DFT results

Calculations on rhombohedral NiCo2Si2 (R3m) with DFT (PBEsol) yield a frequency of the lowest Γ-point optical mode (negative values denote imaginary frequencies) of 185.6 cm-1.